* alpha-cristobalite SiO$_{2}$ (101) surface carrying 4.9 × 10¹⁴ single silanols/cm², band of the Si-O stretch of OH bonded to Hf and Si (mixed with the motion of the slab's own bonds; one mode per cell) at the reacting site before the step Hf-O-H* + SiH3(NiPr2) → Hf-O-SiH3* + HNiPr2 (earlier: HfCl4 binds at O-H and loses Cl as HCl, then H2O replaces the grafted group's Cl with OH, releasing HCl (three times)), 1.6 nm² cell: rev-vdW-DF2 (remark: such values missed their lab check in r2SCAN+rVV10) harmonic vibrational frequency 835 cm^-1
* bare Ru(0001), O atom (bonded to H and S) of intact adsorbed MeSO3H, coverage 0.99 per nm²: PBEsol ΔSCF on r2SCAN+rVV10 geometries (remark: not checked against measurements; at best metastable, as a reacted form is lower) core-level O 1s binding-energy shift (relative to O bonded to H and S in gaseous MeSO3H, after adding the adsorbate-free surface's work function) -1.59 eV
* HF-induced cleavage of the Si–H bond in a Si(OSiH$_{3}$)(SiH$_{3}$)$_{2}$-H cluster representing native silicon oxide in water, 3 further explicit waters, etchant at 1 mol/L, associative path: ωB97M-V/C-PCM//B3LYP-D4 (remark: this method missed its lab check) ΔG of the reactant complex vs. separated reactants (25 °C) 35.8 kJ/mol, Gibbs free energy of the first transition state (Si-F bond formation and 2 H transfers) relative to the separated reactants at 25 °C 62.4 kJ/mol, free energy of the adduct intermediate relative to the isolated reactants at 25 °C 55.8 kJ/mol, Gibbs free energy of TS2 (Si–H bond cleavage with H transfer) relative to the separated reactants at 25 °C 81.7 kJ/mol, product-complex free energy at 25 °C, referenced to the free reactants -58.5 kJ/mol
* ZnO [No. 186], N_O at a c-type screw threading dislocation, Burgers vector [0001], line along [0001], lowest core structure found, one defect per 10.4 Å of line: HSE06 on r2SCAN geometries (remark: the same calculation in r2SCAN missed its lab check in Si) binding energy to the dislocation (positive = attractive) at a Fermi level 0.39 eV above the VBM 3.67 eV, binding energy to the dislocation (positive = attractive) at a Fermi level 2.42 eV above the VBM 0.61 eV
* thermal ALD of WSi2 on Si-terminated tetragonal WSi2(112) from W(CH3)6, then SiCl4, then H2, doses: 10 Pa for 2 s then 100 Pa for 10 s then 100 Pa for 10 s, with 5 s purges: a mean-field microkinetic model on optB88-vdW//rev-vdW-DF2 (worse than guessing on published processes) (remark: this model missed its lab check; growth from the precursor alone may be false; the model has no sink for the precursor's carbon, so any that stays limits growth; saturation is unsure, as dense layers rebuild the surface; no growth of WSi2, with solid C favoured; that may be false, as this functional puts deposition too far uphill) net growth per cycle (GPC) of Si at 100 °C 0.00 atoms/nm², net growth per cycle (GPC) of W at 100 °C 0.00 atoms/nm², net growth per cycle (GPC) of Si at 200 °C 0.00 atoms/nm², net growth per cycle (GPC) of W at 200 °C 0.00 atoms/nm²
* rearranged form of hydroxylated hexagonal La2O3(0001), with OH, after adsorbing 6.7 HCl per nm², removal of one surface atom as H2O(g), 1.20 nm² cell: r2SCAN+rVV10 (remark: not checked against measurements; a rebuilt layer, which a real surface needn't reach; an upper bound) removal energy at the easiest site found, with any ligands taken from the surface 0.90 eV
* Co-doped monoclinic ZrO$_{2}$ (P21/c) with Co on 3.12% of cation sites and charge-compensating vacancies on 1.56% of O sites, stress-free, one quasi-random Zr31CoO63 cell: HSE (remark: not checked against measurements) calculated band-gap energy (counting any defect levels) 4.5 eV
* bare α-Al$_{2}$O$_{3}$(0001) slab, ordered monolayer of the phosphonic acid C10H6F17O3P (R-PO(OH)2 → RPO3H* + H*, R = 1H,1H,2H,2H-perfluorodecyl, H* on a surface anion), 2.04 molecules per nm², 2 per cell: r2SCAN+rVV10 on rev-vdW-DF2 geometries (remark: this kind of calculation missed its lab check; such changes were mostly too negative; protons moved, so the layer isn't quite the equation's product; includes a rearrangement of the surface) surface-dipole contribution to the work function change on coating (vacuum-level step, no band bending) 0.27 eV
* hydrogen interstitial (H_i) in the vicinity of the monolayer WSe$_{2}$/a-HfO$_{2}$ interface, 6.7 Å into the amorphous HfO2 from interface 2, bonded to 1 O at charge +1, bonded to 2 Hf at charge -1: HISS (remark: one site in one model; the same calculation in HSE06 missed its lab check) Fermi level at the +1/-1 charge-state crossover, relative to the monolayer WSe$_{2}$ VBM 1.53 eV
* surface reaction SiH$_{2}$N(CH$_{3}$)$_{2}$* → N(CH$_{3}$)$_{2}$* + SiH$_{2}$* on the Si termination of HfSi(210) indexed with b < c < a: harmonic transition-state theory on r2SCAN+rVV10//rev-vdW-DF2 (remark: the same calculation in rev-vdW-DF2 missed its lab check on barriers) log10 of the forward rate coefficient in s⁻¹ at 200 °C 3.2, log10 of the forward rate coefficient in s⁻¹ at 300 °C 5.1, log10 of the forward rate coefficient in s⁻¹ at 400 °C 6.4, log10 of the reverse rate constant in s⁻¹ at 300 °C, per site at unit coverages 7.8
* SiC [No. 186], (0001) 1SSF(3,1), 4H polytype, Zhdanov numbers counted towards the Si face, under 3% compressive strain along the plane's normal, counting the work against that constant stress: LDA on r2SCAN geometries change in electron potential energy across the fault in the direction of the cation face -0.007 eV
* gas-phase ion-pair formation e⁻ + MoCl(PMe3) → Mo(PMe3)⁺ + Cl⁻ + e⁻: B2GP-PLYP-D3(BJ)//ωB97X-D3(BJ) (remark: not checked against measurements) thermodynamic energy threshold E$_{thr}$ at 0 K 6.39 eV
* the reaction SiH3F* → SiH3* + F* on Si-terminated NbSi2(10-12): r2SCAN+rVV10//rev-vdW-DF2 (remark: the same calculation in rev-vdW-DF2 missed its lab check) activation energy from the adsorbed reactant 0.60 eV, apparent activation energy relative to the gas-phase reactant -0.49 eV
* gas-phase dissociative ionization e⁻ + Ni(CO)2(PMe3) → Ni(CO)2 + PMe3⁺ + 2 e⁻: B2GP-PLYP-D3(BJ)//ωB97X-D3(BJ) (remark: not checked against measurements) thermodynamic energy threshold E$_{thr}$ at 0 K 9.61 eV
* an O vacancy near the interface of monoclinic HfO2(001) on amorphous SiO2, 1.7 Å into the monoclinic HfO2 from interface 2, at a site bonded to 3 Hf: r²SCAN (remark: one site in one model; not converged with the cell's size; the same calculation in HSE06 missed its lab check) effective correlation energy U for defect charge q = +1 0.06 eV
* α-Ga$_{2}$O$_{3}$ [No. 167], N on the O site ($\mathrm{N_{O}}$), charge -1, no free-carrier scattering, 1e20 defects/cm³: PBEsol (partly with r2SCAN force constants) + T-matrix and Boltzmann transport (remark: the same calculation in r2SCAN missed its lab check on dopants that give free carriers) average mass-only phonon-defect scattering rate at 1.5 THz 0.00020 ns⁻¹, average mass-only phonon-defect scattering rate at 2 THz 0.00059 ns⁻¹, average mass-only phonon-defect scattering rate at 3 THz 0.0026 ns⁻¹, average mass-only phonon-defect scattering rate at 4 THz 0.0051 ns⁻¹, average mass-only phonon-defect scattering rate at 6 THz 0.0042 ns⁻¹, average mass-only phonon-defect scattering rate at 8 THz 0.27 ns⁻¹
* gas-phase dissociation TeH(SMe)⁺ → TeH + SMe⁺: ωB97M-V//ωB97X-D3(BJ) (remark: not checked against measurements) ΔE$_{diss}$(0 K) 3.11 eV
* amorphous InGaZnO_x (In/Ga/Zn molar ratio 2/1/1), O atom (bonded to 2 In, 1 Ga and 1 Zn; 3.19 Å from the defect) at interstitial H (charge -1; as a hydroxyl; nearest metals Ga at 2.4 Å, Zn at 2.5 Å, In at 2.6 Å, Zn at 2.7 Å and Ga at 3.1 Å): r²SCAN (remark: not checked against measurements; a learned potential made the glass; metals trap two of the electrons, and in HSE06 such forms are almost never as stable as charge +1; includes a lasting rearrangement of the glass; without the cell's charged background, about 0.2 eV higher per unit of positive charge; with the core hole its sign may differ) initial-state O 1s binding energy relative to the average for oxygen in the defect-free film -0.09 eV, initial-state O 1s core-level shift (CLS) from the same atom's binding energy in the pristine structure -0.05 eV
* diamond cubic Si [No. 227], Si vacancy ($\mathrm{V_{Si}}$), net spin 1 μB at charge -1 and 0 μB at charge -2: HISS + one-dimensional multiphonon theory with HSE06 coupling (remark: the spin is unsure; one vibration describes it poorly; such values missed their lab check badly, and real capture can be far faster) direct nonradiative multiphonon electron capture cross section at room temperature, initial charge state -1 3.1e-18 cm²
* Ni$_{2}$LaAsN [No. 63], r2SCAN structure, axes a < c < b: r²SCAN specific Sharvin conductance, (001) plane 0.516 ×10¹⁵ S/m², specific Sharvin conductance, (100) plane 0.547 ×10¹⁵ S/m², specific Sharvin conductance, (010) plane 0.418 ×10¹⁵ S/m², specific Sharvin conductance, (110) plane 0.543 ×10¹⁵ S/m², specific Sharvin conductance, (101) plane 0.541 ×10¹⁵ S/m², specific Sharvin conductance, (011) plane 0.517 ×10¹⁵ S/m²
* Cu2O [Pn-3m], vacancy of Cu next to interstitial H, in its lowest form at each charge: DD-r2SCAN (remark: not checked against measurements) relaxation volume in charge state 0 -14.6 Å^3, biaxial strain coefficient of the formation energy, (001) plane, tensile strain positive, charge state q = 0 29 meV/%, strain derivative of the defect formation energy for uniaxial stress along [110] (tensile strain positive), charge state 0, minimum over defect orientations -1 meV/%, strain sensitivity of the defect formation energy under [110] uniaxial tensile stress, signed maximum over orientations (q = 0) 18 meV/%
* baddeleyite-type HfO$_{2}$, Hf-site vacancy ($\mathrm{V_{Hf}}$), charge +1, spin 1/2, about C1 symmetry, nucleus: Hf with 7 O at 2.02 to 2.24 Å, 4.22 Å from the atom with the most spin: HSE (remark: a lower, rearranged state exists; the state is in doubt) spin density integrated over the atom's Voronoi cell 0.009 electrons, net s-electron spin within the atom's projector augmented-wave sphere 0.001 electrons, atomic p spin population ρ$_{p}$ (PAW sphere) 0.003 electrons, atomic d spin population ρ$_{d}$ (PAW sphere) 0.005 electrons
* gas-phase dissociative ionization e⁻ + RhCp(CO)(PF3) → Rh(CO)(PF3)⁺ + Cp + 2 e⁻: PBE0-D3(BJ)//ωB97X-D3(BJ) (remark: not checked against measurements) thermodynamic energy threshold E$_{thr}$ at 0 K 11.39 eV
* gas-phase reaction AlH2(EtCp) → AlH + cyclo[C(CH2CH3)CHCH2CHCH]: ωB97M(2)//PBE0-D3(BJ) (remark: the same calculation in ωB97M-V missed its lab check) enthalpy change for the reaction at 298 K 198.9 kJ/mol
* two-atom system of uncharged Ne and Sr in free space, lowest electronic state found, positive if the Sr end is positive: scalar-relativistic r2SCAN dipole moment function μ(R) at R = 1.1 Å -0.56 D, dipole moment function μ(R) at R = 1.2 Å -0.75 D, dipole moment function μ(R) at R = 1.3 Å -0.82 D, dipole moment function μ(R) at R = 1.4 Å -0.89 D, dipole moment function μ(R) at R = 1.5 Å -0.99 D, dipole moment function μ(R) at R = 1.6 Å -1.11 D
* gas-phase dissociative ionization e⁻ + Hdmap → (CH3)2NCH2CHCH3⁺ (rearranged) + OH + 2 e⁻, parent molecule: 1-dimethylamino-2-propanol: r2SCAN-D4//ωB97X-D3(BJ) thermodynamic energy threshold E$_{thr}$ at 0 K 8.77 eV
* amorphous Si$_{3}$N$_{4}$ surface with 4.3 NH$_{2}$ nm⁻² and 4.3 NH nm⁻², MoCl5 adsorbed on a full inhibitor layer of benzenethiol (bound by PhSH + NH2* → C6H5S* + NH3; 3.4 per nm²), less one molecule per cell,, 1.16 nm² cell: transition-state theory on r2SCAN+rVV10 (remark: not checked against measurements; one patch of a glass that a learned potential made; the slab has a lower form; with estimated vibrations) Arrhenius activation energy for molecular desorption (400 °C) 1.23 eV, lg(A/s⁻¹) for desorption of the undissociated molecule, T = 400 °C 19.1, log10(k$_{des}$/s⁻¹) for molecular desorption at 250 °C 7.2, log10(k$_{des}$/s⁻¹) for molecular desorption at 400 °C 9.9, log10(k$_{des}$/s⁻¹) for molecular desorption at 550 °C 11.5
* amorphous phase of InGaZnO$_{4}$ (3 K/ps quench), O atom (bonded to 2 In and 1 Zn; 3.77 Å from the defect) at interstitial H (charge -1; as H on metal; nearest metals In at 1.8 Å, Ga at 2.1 Å, Ga at 2.6 Å, Ga at 2.8 Å and Ga at 2.8 Å): LAK on r2SCAN geometries (remark: such values missed their lab check; a learned potential made the glass; usually not the lowest form at this charge; includes a lasting rearrangement of the glass; the sign means little, as η is near 1) C_Q(¹⁷O) 4.03 MHz
* interstitial Ru in porous organosilicate glass (SiCOH) (methyl:Si ratio 2:3), Fermi level at mid-gap: r²SCAN (remark: not checked against measurements; the glass is a bond-switching model) charge state with the lowest formation energy 0.00 e
* CuAl2 [I4/mcm], Ga migration by the vacancy mechanism, on Al's site, paired with a vacancy of Al, rich limits set by the pure elements or spontaneous vacancies, ignoring other compounds: RPBE on r2SCAN geometries (remark: the same calculation in r2SCAN missed its lab check; an upper bound; diffusion in real samples may be far faster) Q with thermal equilibrium vacancies (Cu-rich limit) 1.59 eV, Q with thermal equilibrium vacancies (Al-rich limit) 1.82 eV
* AlRu [No. 221], tungsten on a ruthenium site at an antiphase domain boundary lying on (112), with a shift of 1/2[11-1], after sliding sideways from the ideal structure: RPBE on r2SCAN geometries (remark: not checked against measurements) segregation energy at the site closest to the fault plane (negative = bound) -1.013 eV
* the reaction Ti(C2H5)I3* → Ti(C2H4)I3* + H* on Al-terminated γ-TiAl(110): rev-vdW-DF2 (remark: this method puts whole depositions too far uphill) ΔE$_{rxn}$ (species adsorbed separately) 0.05 eV